{"formula": "tetragonal (P42/nmc) Hf0.5Zr0.5O2 with S on 3.12% of the anion sites", "case": "fully relaxed Hf16Zr16O62S2 supercell, one special quasi-random structure", "xc": "r2SCAN+rVV10", "remark": "the tetragonal cell is distorted, and is tetragonal only on average", "CN_eff(S)": 3.9, "mean bond length at S sites [Å]": 2.546}
{"formula": "anion-substituted WZ Zn0.67Mg0.33O ([S] = 4.17% of anions)", "case": "fully relaxed Zn32Mg16O46S2 supercell, one special quasi-random structure", "xc": "r2SCAN+rVV10", "CN_eff(S)": 4.0, "mean bond length at S sites [Å]": 2.252}